gas-phase reaction TaCl3(NH2)2 → TaCl3(NH2) + NH2
functional: a collision-limit estimate on ωB97M-V//PBE0-D3(BJ)
remark: not checked against measurements
upper bound on log10(k∞/s⁻¹) at 200 °C: -19.5
upper bound on log10(k∞/s⁻¹) at 300 °C: -12.8
upper bound on log10(k∞/s⁻¹) at 400 °C: -8.1

ferroelectric orthorhombic HfO2, Si incorporated on the Hf sublattice (Si_Hf), -1 charge state, S = 1/2, symmetry close to C1
functional: r²SCAN on HSE06 geometries
remark: the electron may be partly the host's own
spin population summed over all Hf atoms: 0.06 electrons
spin population summed over all O atoms: 0.34 electrons
spin population summed over all Si atoms: 0.60 electrons

dissociation step *CC(O)CC(C)O → *CC(C)O + *CCO on the (321) facet of Mo
functional: r²SCAN+rVV10//rev-vdW-DF2
remark: the same calculation in rev-vdW-DF2 missed its lab check
intrinsic activation energy of the surface step, from the adsorbed reactant: 1.20 eV

hcp Re
functional: RPBE
remark: not checked against measurements; the lattice has imaginary phonons at 295 K in one or more functionals
ρ₀λ product along a (constant mean free path approximation): 7.27 ×10⁻¹⁶ Ω m²
ρ₀λ product along c (constant mean free path approximation): 4.60 ×10⁻¹⁶ Ω m²
product of bulk resistivity and electron mean free path, averaged over current directions, with constant mean free path: 6.09 ×10⁻¹⁶ Ω m²

one Al atom on free-standing monolayer 1H-MoS2 with Re in place of one Mo, at the transition state for passing through
functional: r²SCAN+rVV10
shortest Al-Mo distance: 2.59 Å
E_def(sheet): 6.33 eV

the aqueous cleavage of the Si-N bond of Si(NH2)2(OH)-N(SiH3)2 (a cluster model of silicon nitride) by HF2⁻, 3 further explicit waters, etchant at 1 mol/L, associative path
functional: LC-ωPBE-D3(BJ)/SMD//B3LYP-D4
remark: this method missed its lab check
free energy of the Si–N bond-breaking transition state TS4 relative to the isolated reactants at 25 °C: 46.2 kJ mol⁻¹
G(product complex) − G(separated reactants) at 25 °C: -43.2 kJ mol⁻¹

amorphous SiO2 with 4.1 OH per 100 Å² of surface, triisobutylaluminium adsorbed, cell footprint 1.45 nm²
functional: ωB97M-V//r²SCAN+rVV10
remark: not checked against measurements; one patch of a glass that a learned potential made; the slab has a lower form
molecular ΔE_ads (negative for binding): -1.51 eV

dissociation of adsorbed COOH into adsorbed CO2 and H on Mo/N-terminated β-Mo2N(001)
functional: optB88-vdW//rev-vdW-DF2
remark: the same calculation in rev-vdW-DF2 missed its lab check
intrinsic activation energy of the surface step, from the adsorbed reactant: 0.89 eV

gas-phase diatomic PbS dissociating to Pb + S
functional: CCSD(T)//ωB97X-D3(BJ)
remark: not checked against measurements; an atom's spin-orbit lowering may be too small
BDE(0 K): 3.81 eV

amorphous InGaZnO_x (In/Ga/Zn molar ratio 1/3/6), Zn atom (bonded to 4 O; 3.99 Å from the defect) at interstitial H (charge -1; as a hydroxyl; nearest metals Zn at 2.5 Å, Ga at 2.5 Å, In at 2.6 Å, Zn at 2.6 Å and Zn at 2.9 Å)
functional: LAK on r²SCAN geometries
remark: such values missed their lab check; a learned potential made the glass; metals trap two of the electrons, and in HSE06 such forms are almost never as stable as charge +1; includes a lasting rearrangement of the glass
nuclear quadrupole coupling constant C_Q of ⁶⁷Zn: -11.3 MHz

amorphous InGaZnO_x (In/Ga/Zn molar ratio 2/1/1), O atom (bonded to 2 In, 1 Ga and 1 Zn; to 2 In and 1 Ga without the defect; 3.25 Å from the defect) at interstitial H (charge -1; as a hydroxyl; nearest metals In at 2.5 Å, Zn at 2.6 Å, Ga at 2.6 Å, In at 2.6 Å and In at 3.0 Å)
functional: HSE06 on r²SCAN geometries
remark: such values missed their lab check; a learned potential made the glass; it may ionize in a larger cell; metals trap two of the electrons, and in HSE06 such forms are almost never as stable as charge +1; includes a lasting rearrangement of the glass
¹⁷O quadrupole coupling C_Q (eQV_zz/h): -1.79 MHz

Cs adatom on suspended graphene with a 5-7 tilt grain boundary (misorientation angle 21.8°)
functional: RPBE on r²SCAN+rVV10 geometries
remark: the same calculation in r2SCAN+rVV10 missed its lab check
maximum binding energy over all sites, relative to the free atom (positive = bound): 1.59 eV
energy of the transition state for crossing the sheet, with the free atom as zero: 13.56 eV
energy relative to an adatom on the pristine sheet at its deepest site: -0.50 eV
saddle-point energy for permeation through the sheet, relative to an adatom on the pristine sheet: 14.65 eV

romarchite (SnO), Re on Sn's site
functional: HSE06
remark: a charge may not be stable; this method missed its lab check
q_max (stable charge states): 1 e
q_min (lowest stable charge state): 0.00 e

glassy HfF4, reaction HfI4* → Hf vacancy + HfI4(g) at a top Hf atom (originally bonded to 6 F), simulation cell with a 1.39 nm² cross-section parallel to the surface
functional: rev-vdW-DF2//r²SCAN+rVV10
remark: not checked against measurements; a state may be metastable; one site of one small amorphous model
energy cost of releasing the etch product from the surface into the gas phase: 1.15 eV

amorphous oxide of Ga and Zn in the atomic ratio 1:5, Zn atom (bonded to 5 O; 3.81 Å from the defect) at an O vacancy holding one H (charge -1; as H on metal; the missing O was bonded to 4 Zn; nearest metals Zn at 1.4 Å, Zn at 1.6 Å, Zn at 1.8 Å, Zn at 2.2 Å and Zn at 3.6 Å)
functional: HSE06 on r²SCAN geometries
remark: such values missed their lab check; a learned potential made the glass; metals trap two of the electrons, and in HSE06 such forms are almost never as stable as charge +1
nuclear quadrupole coupling constant C_Q of ⁶⁷Zn: -12.8 MHz

a free-standing (011) film of 5 cation layers cut from polar orthorhombic (Pca21) ZrO2, polar axis c, bare
functional: r²SCAN+rVV10
remark: not checked against measurements
energy of the parent bulk crystal relative to the bulk monoclinic (P21/c) phase: 34.8 meV per cation

gaseous PdO(OH), name: hydroxooxopalladium
functional: ωB97X-D3(BJ)
center-to-ligand d_min(Pd–O): 1.765 Å
longest Pd–O distance from the central atom to a ligand: 1.905 Å
θ(O–Pd–O): 178 deg

HfBr4 adsorbed on amorphous Al2O3 with 7.2 OH per nm², coverage 0.90 per nm², intact
functional: RPBE-D3//r²SCAN+rVV10
remark: not checked against measurements; one small patch, and a learned potential made the glass; the surface is metastable, as it has a lower form; a bond of the surface opens
adsorption energy E_ads (negative = exothermic): -1.83 eV

HF2⁻-induced B–O cleavage of the anionic cluster [B(OH)F2-OSiH3]⁻ (a borosilicate glass model) in water, dissociative route in 1 M etchant with 3 extra explicit solvent waters
functional: ωB97M-V/C-PCM//B3LYP-D4
remark: this method missed its lab check; no saddle was found, so a constrained structure stands in for it; continuum solvation is poor at so high a charge
Gibbs energy at 25 °C of the second transition state, where the boron–fluorine bond forms, referenced to infinitely separated reactants: 95.7 kJ mol⁻¹

O vacancy with added N near the amorphous Al2O3/amorphous In3GaZn2O8 interface, 2.6 angstroms inside the In3GaZn2O8 (amorphous) from interface 1
functional: HSE06
remark: one site in one model
net spin moment of the cell at charge 0: 1 μ_B
shortest bond distance from the N atom, to a neighbouring Zn, charge state 0: 2.085 Å
IAO atomic charge of N for the defect in charge state 0: -0.85 e
largest Hirshfeld-projected spin on any one atom, an N atom, charge state 0: 0.62 μ_B

amorphous InGaZnO4 of low density (5.24 g/cm³), O atom (neighbours Zn at 1.86 Å (which has 3 O), Zn at 1.92 Å (4 O), In at 2.11 Å (5 O); 3.58 Å from the defect) at an O vacancy (charge +1; the missing O was bonded to 2 Ga and 1 Zn; nearest metals Ga at 1.8 Å, Ga at 1.8 Å, Zn at 2.1 Å, Zn at 2.9 Å and Zn at 3.6 Å)
functional: HSE06 on r²SCAN geometries
remark: a learned potential made the glass; the structure isn't a minimum in HSE06; this form is never the stable one in HSE06
s-channel spin population in the atom's projector augmented-wave sphere: 0.004 electrons
α minus β p-electron population in the atom's PAW sphere: 0.054 electrons

4H-SiC (No. 186), Si vacancy adjacent to P incorporated on the Si sublattice (V_Si–P_Si), in the lowest-energy configuration along its migration path
functional: HSE06
remark: a rival form or path lies close; not checked against measurements
relaxation volume at charge +1, Fermi level at the top of the valence band: -9.8 Å3
ΔV_rel (q = +1, E_F = E_C): -9.5 Å3

charge-compensated wurtzite Al0.83Sc0.17N with 4.17% of the cation sites and 4.17% of the N sites vacant, zero external stress, random alloy modelled by one Al38Sc8N46 SQS
functional: r²SCAN+rVV10
open-circuit longitudinal sound velocity along the c axis: 8.91 km s⁻¹

bare (100) face of TiN, reaction [C4H9S]* + WCl5 → Cl* + [C4H9S]WCl4 at a full inhibitor layer of butanethiol (bound by BuSH → C4H9S* + ½ H2; 5.6 per nm²), in-plane cell area 1.78 nm², pressure of the gas 10 Pa
functional: transition-state theory on rev-vdW-DF2//r²SCAN+rVV10
remark: not checked against measurements; from a constrained structure, not a true saddle; in the adsorbed product the ligand only bridges to the surface; other bonds change too; the reference layer relaxed to a lower form; the top may be a constrained point on the way into the layer; with estimated vibrations
log10 k_r (reverse reaction, k_r in s⁻¹) at 400 °C: 1.4

amorphous tin zinc oxide (Sn:Zn = 1:2 in atomic ratio) with interstitial hydrogen, q = +1, hydroxyl, d(O–Zn) = 1.98, 2.29 Å, d(O–Sn) = 2.15 Å, d(H···O) = 1.74 Å to the next O
functional: r2SCAN
remark: a learned potential made the glass; this method's wavenumbers just missed their lab check
ν_O-H (harmonic): 3277 1/cm
r(O–H): 0.988 Å
QTAIM charge of H: 0.60 e

first transition state in the aqueous cleavage of the Ge-Ge bond of GeH(OH)2-GeH3 (a cluster model of germanium) by water, 3 further explicit waters, in pure water, direct path with no adduct; at this point: Ge-O forms, Ge-Ge breaks and H transfer
functional: B3LYP-D4/C-PCM
Ge(central)–Ge(leaving) bond length: 3.370 Å
magnitude of the imaginary wavenumber: 112 1/cm
Ge···O distance for the bond being formed: 1.823 Å
∠(incoming group···central atom–leaving group): 171 deg

amorphous oxide of In and Ga in the atomic ratio 1:1, H atom (neighbours Ga at 1.56 Å (which has 3 O), Ga at 2.08 Å (4 O); nearest O at 2.39 and 2.51 Å) at an O vacancy holding one H (charge +1; as H on metal; the missing O was bonded to 2 In and 2 Ga; nearest metals In at 2.2 Å, Ga at 2.4 Å, Ga at 2.4 Å, In at 2.8 Å and Ga at 3.4 Å)
functional: HSE06 on r²SCAN geometries
remark: such values missed their lab check, which had only other elements; a learned potential made the glass
²H quadrupole coupling constant C_Q: 0.077 MHz
η (EFG): 0.21

Ta on Mo's site beside O on S's site in free-standing monolayer 2H-MoS2
functional: r²SCAN+rVV10
favored charge state with the Fermi energy at the gap centre: -1 e

reactant-side complex on the gas-phase pathway from HfI4 + cyclo[OSiH2OSiH2OSiH2] to Hf(OSiH2OSiH2OSiH2I)I3, singlet; second reactant: a molecular model of a siloxane ring of three Si; surface modeled: silica
functional: ωB97X-D3(BJ)
entropy with respect to the infinitely separated reactants (298 K, 1 bar): -160.0 J/(mol K)
sum of Hirshfeld atomic charges Σq over the fragment from reactant 1: -0.04 e

O vacancy close to the Ge(001)/GeO2 interface, 5.1 Å into the amorphous GeO2 from interface 2, total charge 0, reaction: Ge-Ge + H2 → Ge-H + H-Ge
functional: RPBE + transition-state theory with a kT/h prefactor
remark: one path at one site in one model; may include a change elsewhere in the stack; not checked against measurements
lg(k_f/s⁻¹), ZPE-corrected, at 125 °C: -6.2
lg(k_f/s⁻¹), ZPE-corrected, at 400 °C: 1.8
zero-point-corrected log10 of the reverse reaction rate in s⁻¹ at 125 °C: -12.9
zero-point-corrected log10 of the reverse reaction rate in s⁻¹ at 400 °C: -2.1

wurtzite Al0.67Sc0.33N(0001) capacitor with short-circuited Al(111) electrodes, 8 cation planes thick, ordered alloy with zigzag chains of the rarer cation, fcc Al strained to fit the film, abrupt single-domain model, with 1/3 H added for each outermost cation at its top interface, polarized toward the top interface, at the interface that the polarization points away from
functional: r²SCAN+rVV10
remark: not checked against measurements; an electrode reconstructed
N(film)–Al(electrode) contacts per unit interface area: 10.9 per nm²
shortest contact distance between film N and electrode Al atoms: 1.92 Å
⟨d⟩ of N(film)–Al(electrode) contacts: 1.95 Å
Sc(film)–Al(electrode) contacts per unit interface area: 14.5 per nm²
shortest contact distance between film Sc and electrode Al atoms: 2.94 Å
⟨d⟩ of Sc(film)–Al(electrode) contacts: 3.24 Å

an N vacancy in a stack of amorphous HfO2 between TiN(001) electrodes with 5.2 more O per nm², in the electrode's outer plane at interface 1, at a site bonded to 1 Hf + 5 Ti, 8.6×10¹³ per cm²
functional: HSE06
remark: one site in one model; the defect moves or rebonds away from this site; not checked against measurements
defect formation energy for electrons exchanged with the electrode Fermi level, with respect to N2 molecules: 1.33 eV